Simulation summary

According to HSE06, an In atom (bonded to 5 O at 2.05 to 2.26 Å; 2.3 Å from the defect's centre; 1.3 Å into the amorphous InGa3Zn2O8 from the interface) at an O vacancy with added 2 F (charge 0; 0.3 Å into the amorphous HfO2 from the interface) in a stack of amorphous InGa3Zn2O8 capped with amorphous HfO2 (remark: one small model of the interface) has an IAO-derived net atomic charge q(In) in the ground state of 1.24 e.
At the HSE06 level, an In atom (bonded to 5 O at 1.96 to 2.47 Å; 5.2 Å from the defect's centre; 0.3 Å into the amorphous SiO2 from the interface) at an O vacancy with added N (charge +5; 0.9 Å into the amorphous InGaZnO4 from the interface) in a stack of amorphous InGaZnO4 capped with amorphous SiO2 (remark: one small model of the interface; includes a wider rearrangement of the stack; an unsure alignment; atoms move off their sites) shows an IAO-derived net atomic charge q(In) in the ground state of 1.37 e.